Relaxed structures from a DFT study of the gas-phase ligand exchange V(N(CH3)2)4 + AlH3 → VH(N(CH3)2)3 + AlH2(N(CH3)2)

They can include metastable forms and fragments. Learned potentials proposed many of the starting structures.

A free molecule (6 C, 19 H, 3 N and 1 V atoms, doublet), relaxed in ωB97X-D3(BJ):
29
pbc="F F F"
V 0.324 -0.483 0.45
C 2.602 -0.197 -1.176
H 3.593 0.251 -0.974
H 2.647 -1.24 -0.817
H 2.455 -0.215 -2.274
N 1.545 0.524 -0.495
C 1.345 1.868 -0.991
H 0.494 2.341 -0.478
H 1.135 1.878 -2.079
H 2.24 2.498 -0.82
C -1.862 0.215 2.191
H -1.822 -0.002 3.274
H -2.571 1.051 2.041
H -2.26 -0.674 1.68
N -0.547 0.545 1.673
C 0.069 1.676 2.342
H 1.077 1.853 1.94
H -0.53 2.596 2.203
H 0.161 1.496 3.429
C -2.06 -0.707 -1.26
H -1.909 -0.406 -2.316
H -2.912 -1.414 -1.235
H -2.348 0.19 -0.692
N -0.868 -1.298 -0.694
C -0.377 -2.444 -1.434
H -1.078 -3.297 -1.374
H 0.582 -2.791 -1.01
H -0.216 -2.21 -2.505
H 1.092 -1.604 1.403

The products' complex (1 Al, 8 C, 27 H, 4 N and 1 V atoms, doublet), relaxed in ωB97X-D3(BJ):
41
pbc="F F F"
V 0.462 0.052 0.141
C 1.428 -2.756 -0.717
H 1.196 -3.811 -0.956
H 2.225 -2.734 0.045
H 1.813 -2.285 -1.632
N 0.235 -2.052 -0.24
C -0.229 -2.671 1.007
H 0.566 -2.644 1.773
H -1.103 -2.139 1.408
H -0.525 -3.724 0.845
C -2.686 -0.056 0.021
H -3.593 -0.344 -0.542
H -2.87 0.931 0.473
H -2.561 -0.78 0.838
N -1.504 -0.042 -0.851
C -1.666 1.002 -1.868
H -0.834 0.978 -2.583
H -2.603 0.862 -2.44
H -1.7 2.009 -1.414
C 0.411 0.463 3.037
H 1.039 1.255 3.488
H -0.451 0.297 3.712
H 1.005 -0.457 2.991
N -0.04 0.842 1.711
C -0.849 2.046 1.74
H -1.126 2.352 0.722
H -0.289 2.882 2.202
H -1.775 1.907 2.329
C 1.868 0.837 -1.96
H 2.955 0.635 -1.958
H 1.636 1.534 -2.786
H 1.349 -0.111 -2.202
N 1.41 1.357 -0.685
C 2.087 2.548 -0.234
H 1.922 3.385 -0.939
H 3.178 2.384 -0.153
H 1.71 2.842 0.754
Al -1.126 -1.782 -1.55
H -2.361 -2.792 -1.408
H 1.79 -0.611 0.852
H -0.394 -1.608 -2.969

An intermediate (1 Al, 8 C, 27 H, 4 N and 1 V atoms, doublet), relaxed in ωB97X-D3(BJ):
41
pbc="F F F"
V -0.065 0.117 0.167
C -1.175 0.461 -2.529
H -2.122 0.254 -2.008
H -1.4 1.099 -3.401
H -0.76 -0.493 -2.893
N -0.236 1.126 -1.619
C 1.069 1.325 -2.258
H 1.778 1.76 -1.54
H 0.988 2.017 -3.115
H 1.479 0.368 -2.62
C -1.541 -1.721 1.789
H -1.608 -1.487 2.869
H -2.374 -2.409 1.548
H -0.598 -2.257 1.618
N -1.61 -0.512 0.983
C -2.844 0.208 1.245
H -2.961 1.062 0.566
H -2.889 0.587 2.284
H -3.712 -0.463 1.095
C 1.873 -0.404 2.207
H 1.536 -0.276 3.254
H 1.591 -1.413 1.882
H 2.978 -0.339 2.206
N 1.289 0.608 1.34
C 1.639 1.941 1.8
H 1.299 2.71 1.095
H 2.738 2.031 1.894
H 1.199 2.164 2.791
C 2.041 -1.67 -0.813
H 2.394 -2.591 -0.309
H 2.636 -0.824 -0.443
H 2.246 -1.793 -1.894
N 0.629 -1.448 -0.558
C -0.184 -2.53 -1.084
H -0.024 -2.67 -2.17
H -1.25 -2.327 -0.916
H 0.07 -3.49 -0.593
Al -0.941 2.665 -0.707
H -2.473 2.887 -1.097
H 0.097 3.877 -0.78
H -0.802 1.848 0.717

An intermediate (1 Al, 8 C, 27 H, 4 N and 1 V atoms, doublet), relaxed in ωB97X-D3(BJ):
41
pbc="F F F"
V 0.255 -0.059 -0.073
C 1.623 -2.646 0.152
H 1.142 -3.539 -0.286
H 2.28 -2.976 0.978
H 2.249 -2.183 -0.62
N 0.628 -1.709 0.643
C -0.13 -2.274 1.749
H 0.544 -2.595 2.566
H -0.837 -1.536 2.148
H -0.698 -3.161 1.414
C -2.754 -0.637 -0.339
H -3.581 -0.86 -1.038
H -3.118 0.11 0.384
H -2.517 -1.561 0.206
N -1.571 -0.175 -1.068
C -1.839 1.052 -1.831
H -0.947 1.331 -2.412
H -2.669 0.903 -2.543
H -2.099 1.899 -1.173
C -1.374 1.73 1.718
H -1.971 1.389 2.587
H -1.037 2.762 1.944
H -2.041 1.786 0.851
N -0.251 0.858 1.465
C 0.708 0.905 2.554
H 1.543 0.216 2.362
H 0.24 0.62 3.516
H 1.127 1.923 2.678
C 1.494 2.54 -0.498
H 1.409 3.065 -1.469
H 2.405 2.92 0.003
H 0.625 2.815 0.113
N 1.563 1.102 -0.69
C 2.725 0.731 -1.476
H 3.649 1.131 -1.018
H 2.658 1.132 -2.506
H 2.824 -0.358 -1.549
Al -0.78 -1.516 -2.219
H -1.09 -1.175 -3.752
H 0.716 -0.975 -1.793
H -1.106 -2.985 -1.676
